{"formula": "CoNb3", "sg": "Fm-3m, cubic", "xc": "r2SCAN", "density of states N(E) averaged over approximately EF ± 0.2 eV [states/eV per atom]": 0.757, "⟨vF⟩ [10⁵ m/s]": 3.037}
{"formula": "Sc3GaAl2N6", "sg": "P3m1", "xc": "r2SCAN+SOC", "theoretical energy band gap [eV]": 3.45}
{"formula": "Fe3Pb", "sg": "P63/mmc", "xc": "r2SCAN", "density of states N(E) averaged over approximately EF ± 0.2 eV [states/eV per atom]": 0.565, "electron spin polarization in an energy window around EF [%]": -41.69, "maximum spin magnetic moment on a single atom [Bohr magnetons]": 2.876}
{"formula": "CuIrRuNb", "sg": "Pmmm, orthorhombic", "xc": "r2SCAN", "EPC constant λ": 0.430, "mean free path le of conduction electrons at 300 K [nm]": 4.547}
{"formula": "Mn2N", "sg": "P63/mmc", "case": "+3.6% biaxial strain in the (0001) plane", "xc": "vdW-DF-cx", "density of states N(E) averaged over approximately EF ± 0.2 eV [states/eV per atom]": 0.783, "energy relative to the unstrained structure [meV per atom]": 41.80, "average in-plane normal stress (+ tensile, − compressive) [GPa]": 20.76}
{"formula": "SnIrCa", "sg": "P4/nmm, tetragonal", "xc": "PBEsol", "ΔHf [eV atom⁻¹]": -0.55}
{"formula": "ScTiZr6Cu4", "sg": "I4mm", "xc": "HSE06", "density of states N(E) averaged over approximately EF ± 0.4 eV [states/eV per atom]": 0.461}
{"formula": "Hg2Mn2MgTe5", "sg": "Imm2, orthorhombic", "xc": "HSE06", "remark": "not the ground state", "magnetic moment [Bohr magnetons per atom]": 1.00}